Simulation summary

* Pd3Mg3Sn2 (Pmm2), Al substituting for Sn (site 2 of 2), 12.5% Al: GGA-PBE lattice parameter along the a axis 4.410 Å, b 6.212 Å, c-axis lattice parameter 5.321 Å, average bond length at the dopant site (12 nearest neighbors) 2.880 Å, volume change per atom -1.260 %
* BaZn₂Sn₂, (100) thin film, about 7 Å thick, with Rb for the outermost Ba: WC electron work function 3.61 eV
* In₆AlGaTe₇S (Cm, monoclinic): GGA-PBE (remark: doubtful) cell volume per atom 31.5 Å³/atom
* Lu₄P₂S₃ (P6̄m2, hexagonal): GGA-PBE lattice parameter along the a axis 8.060 Å, c-axis lattice parameter 3.736 Å
* La₂SO₆ (C2/c, monoclinic), (001) slab, 15.9 Å film: GGA-PBE E_vac − E_VBM 4.73 eV
* GaB₂AsSb₂ (Cm, monoclinic), neutral antisite B on the Ga sublattice, 30-atom cell, from the pure elements: PET-MAD-S 1.6+D3(BJ) (machine-learned potential) energy of formation 1.18 eV
* Mg₃SSe₂ (P3m1, trigonal), (112̄0) slab, 6.2 Å film: PBE0@PBE EA 2.60 eV
* ordered Cd₀.₇₅Hg₀.₂₅Te (Cm, monoclinic), (010) slab, 4.6 Å film: DFT-LDA E_vac − E_VBM 5.63 eV
* HfZr₂Se₆, S dopant on a Se site in a sheet, 1 in 24: GGA-PBEsol EA 5.16 eV
* HfZr₂TiO₈ (I4̄2m, tetragonal): MACE-MPA-0 (machine-learned potential) (remark: doubtful: the cell and its end members may not have kept one structure) E_mix (ref. HfZr₃O₈ and HfTi₃O₈, both I4̄2m) -33.84 meV per atom
* TiAs (P6₃/mmc, hexagonal), (112̄0) slab, 5.5 Å film: PW91 electron work function 4.21 eV
* In2Ga2As3N (Fmm2): GGA-PBEsol formation energy -0.16 eV per atom